PBE0 run on Sn6SiO8 (space group I-4m2, #119), Ru_{Sn} defect, sublattice concentration 1/12 finished: theoretical widest gap near the Fermi level = 2.156 eV, theoretical gap between filled and empty levels = 2.156 eV